Simulation summary

## germanium carbide (No. 136), constrained to the SiC lattice
DFT-PBEsol results
remark: without LO-TO splitting
highest zone-center phonon: 984 cm⁻¹

## TiRuFeGe (No. 216), +3% [001] uniaxial strain
DFT-HSE06 results
remark: without LO-TO splitting
highest zone-center phonon: 288 cm⁻¹

## Rb2InBiI6 (No. 146), external pressure of 4 GPa
optB88-vdW results
remark: without LO-TO splitting
highest zone-center phonon: 134 cm⁻¹

## Na2MoO2S2 (No. 15)
SevenNet-l3i5 (machine-learned potential) results
remark: without LO-TO splitting
highest zone-center phonon: 898 cm⁻¹

## Ag5AuCu2 (No. 139)
EAM (force field) results
remark: without LO-TO splitting
highest zone-center phonon: 204 cm⁻¹

## L12 Pd3Sn (No. 221), +3% (110) biaxial strain, out-of-plane dimension fixed
DFT-r2SCAN results
remark: without LO-TO splitting
highest zone-center phonon: 178 cm⁻¹

## Rb2OsO2F4 (No. 12)
DFT-PBEsol results
remark: without LO-TO splitting
highest zone-center phonon: 934 cm⁻¹

## SrRhGa (No. 129), -0.75% (001) biaxial strain
DFT-PBEsol results
remark: without LO-TO splitting
highest zone-center phonon: 239 cm⁻¹

## Zn2C (P63/mmc)
HISS results
remark: without LO-TO splitting
highest zone-center phonon: 476 cm⁻¹

## Zr2AlC (R3m)
SevenNet-0 (machine-learned potential) results
remark: without LO-TO splitting
highest zone-center phonon: 487 cm⁻¹

## CsLuTe2 (R-3m)
DFT-r2SCAN results
remark: without LO-TO splitting
highest zone-center phonon: 142 cm⁻¹

## Rb2NaAgTiTe4 (No. 21)
MACE-MPA-0+D3(BJ) (machine-learned potential) results
remark: without LO-TO splitting
highest zone-center phonon: 272 cm⁻¹

## InGa2AlAs4 (No. 25), +1.6% (100) biaxial strain
DFT-HSE06 results
remark: without LO-TO splitting
highest zone-center phonon: 368 cm⁻¹

## Sr2Au (Cmce), on the lattice of Ba2Au
DFT-r2SCAN results
remark: without LO-TO splitting
highest zone-center phonon: 97 cm⁻¹

## Sr6Se3TeS2 (No. 12), constrained to the Ba6Se3TeS2 lattice
DFT-PBEsol results
remark: without LO-TO splitting
highest zone-center phonon: 164 cm⁻¹

## Hf3S2 (No. 139)
rVV10 results
remark: without LO-TO splitting
highest zone-center phonon: 287 cm⁻¹